Within DFT-HSE06, As<sub>2</sub>HgSn (I-42d) is found to have a calculated electronic band gap of 0.00 eV.
Within SevenNet-l3i5 (machine-learned potential), Al<sub>3</sub>Cu<sub>2</sub>NiScY<sub>2</sub> (Amm2) is found to have a VRH shear modulus G of 27.68 GPa, a VRH Young's modulus of 74.97 GPa, a Poisson's ratio from the Hill-averaged bulk and shear moduli of 0.354, a polycrystalline longitudinal sound velocity of 4.945 km s⁻¹, a transverse wave speed c<sub>T</sub> in a polycrystalline solid of 2.351 km s⁻¹ and a Debye characteristic temperature from elastic data of 300.3 K.
Within vdW-DF3-opt1, N<sub>4</sub>Sc<sub>2</sub>SnZn (I-4) is found to have a heat of formation of -0.99 eV per atom.
Within AM05+U, GeO<sub>5</sub>SiZn (C2/c) (remark: doubtful) is found to have an orientationally averaged effective hole mass (harmonic average) of 2.494 m_0.
Within HSE03, CLa<sub>4</sub>S<sub>2</sub> (Cmmm) is found to have a density of states within about 0.2 eV of the Fermi energy of 0.587 states/eV per atom.
Within DFT-HSE06, MgSc2HfO6 (R-3) is found to have a calculated min. direct gap of 6.543 eV.
BGaPSb (I2<sub>1</sub>2<sub>1</sub>2<sub>1</sub>) was studied in M05-2X (remark: doubtful: the k-points may have missed a band edge, or a crossing of bands), where its calculated electronic band gap equals 2.75 eV.
Within DFT (LDA), silver aluminium sulfide (R-3m) (remark: doubtful: it includes the strain energy of another functional's geometry) is found to have a heat of formation of -0.81 eV per atom.
S<sub>5</sub>SeSnZr<sub>2</sub> (P3m1) was studied in rVV10 (remark: without LO-TO splitting), where its maximum zone-center phonon frequency (no LO-TO splitting) equals 330 cm^-1.
Within r²SCAN+rVV10, AlFe<sub>2</sub>Ga<sub>3</sub> (C2) is found to have a heat of formation of -0.02 eV per atom.
TaRh (P4/mmm) was studied in DFT-PBEsol, where its ρ(300 K) equals 12.5 uOhm cm.
Within BEEF-vdW, CdPbSn<sub>2</sub>Te<sub>4</sub> (P2/m) (ε_[001] = -2.4%, uniaxial) (remark: without LO-TO splitting) is found to have a maximum zone-center phonon frequency (no LO-TO splitting) of 110 cm^-1.